Computed values

Formula, Case, Method, Remark, ⁷¹Ga quadrupolar coupling constant C_Q [MHz]
amorphous InGaZnO4 with a low mass density of 4.75 g cm⁻³, "Ga atom (bonded to 4 O; 2.95 Å from the defect) at interstitial H (charge -1; as a hydroxyl; nearest metals Ga at 2.4 Å, Zn at 2.7 Å, In at 2.7 Å, In at 2.9 Å and Ga at 2.9 Å)", HSE06 on r²SCAN geometries, "such values missed their lab check; a learned potential made the glass; it may ionize in a larger cell; metals trap two of the electrons, and in HSE06 such forms are almost never as stable as charge +1", 21.1